Crystal & Space group & System & Theory & ∫(ρ↑ − ρ↓) dV over the atom's Voronoi cell [electrons] \\
\hline
4H-SiC & P63mc & Ge on Si's site next to vanadium (V, which isn't a vacancy) on Si's site, 4H polytype, charge 0, spin 1/2, on the hexagonal site of Si and the quasi-cubic site of Si, about Cs symmetry, nucleus: V with 4 C at 1.95 to 1.98 Å, part of the defect and with the most spin & DD-PBE0 on HSE06 geometries & 0.979 \\
monoclinic HfO2 & - & Y_Hf-Zr_Hf associate, charge +1, spin 1, about C1 symmetry, nucleus: Zr with 7 O at 2.00 to 2.27 Å, part of the defect, 3.65 Å from the atom with the most spin & DD-PBE0 on HSE06 geometries & -0.001 \\